rhombohedral InGaO2 (No. 166) / DFT (r2SCAN) / In 5s orbital occupancy per atom 0.8 / barycentre of the filled part of the In 5s band referenced to the Fermi energy -6.53 eV / In 5p orbital occupancy per atom 1.5 / barycentre of the filled part of the In 5p band referenced to the Fermi energy -3.94 eV / Ga 4s orbital occupancy per atom 0.5 / barycentre of the filled part of the Ga 4s band referenced to the Fermi energy -7.64 eV
hexagonal SrPd3Be2 (No. 191) / DFT (r2SCAN) / Im ε_inter at ħω = 0.5 eV 39 / Im ε_inter at ħω = 0.75 eV 12 / Im ε_inter at ħω = 1 eV 19 / Im ε_inter at ħω = 1.25 eV 17 / Im ε_inter at ħω = 1.5 eV 22 / Im ε_inter at ħω = 2 eV 18
orthorhombic Ca3GaSb3 (No. 64) / r2SCAN+rVV10 / V/N 29.9 Å³/atom
rhombohedral Ti3Co4In (No. 166) / DFT (r2SCAN) / optical absorption per unit volume of a small spherical particle in water between 400 and 700 nm 8.1 μm²/μm³ / optical absorption per unit volume of a small spherical particle in water between 700 and 1350 nm 3.2 μm²/μm³
Fe4Co (C2/m) / DFT (r2SCAN) / Fe 3d projected DOS at the Fermi level (states/eV per Fe atom) 0.41 / Co 3d projected DOS at the Fermi level (states/eV per Co atom) 0.18
orthorhombic Hf4PtCu (No. 65) / DFT (r2SCAN) / minimum Hf–Cu interatomic distance 2.85 Å / minimum Hf–Pt interatomic distance 2.85 Å
YNi(SO4)(OH)3 (Pnma) / r2SCAN+U / bulk modulus K 81 GPa
tetragonal K2TlTaTe4 (No. 82) / r2SCAN+rVV10 / average electron effective mass 1.10 m_e